Formula; Space group; Case; Functional; Remark; Result
B2Ni7Sc3; C2/m, monoclinic; neutral nickel vacancy defect (VNi) (12-fold site), 36 atoms per supercell, pure elements as reference; DFT-HSE06; doubtful: it includes the strain energy of another functional's geometry; ΔEf 2.32 eV
InZr5; Cmmm, orthorhombic; (010) surface, 6.8-Å-thick slab; DFT-r2SCAN; -; "mean nearest-neighbour distance 3.107 angstrom; film thickness t from the outermost nuclear positions 4.356 angstrom; minimum nearest-neighbour distance 3.105 angstrom"
wolframite-type InO4V; P2/c, monoclinic; substitutional rhenium impurity at the indium site (Re_In), substitution level 1/4; rev-vdW-DF2+U; -; "net spin magnetisation per cell 4 Bohr magnetons; maximum local spin moment 1.373 Bohr magnetons"
CN2Ti3; Cmcm, orthorhombic; (110) surface, 8.0-Å-thick slab; r²SCAN+rVV10; -; density of states within about 0.2 eV of the Fermi energy 0.277 states/eV per atom